Within r2SCAN+rVV10, a surface Ti atom (bonded to 7 Si, and to C and Co of the adsorbate; 0.1 Å below the adsorbate-free surface's top heavy atom) beside intact adsorbed CoCp(CO)2 on pristine (001) facet of C54-type TiSi2 (coverage 0.64 per nm²) (remark: the thin slab distorts; the surface is metastable, as it has a lower form; at best metastable, as a reacted form is lower; a bond of the surface opens) is found to have a shortest bond length Ti-Si of 2.52 Å, a longest bond length Ti-Si of 2.97 Å, a bond length Ti-C (to the adsorbate) of 2.12 Å and a bond length Ti-Co (to the adsorbate) of 2.69 Å.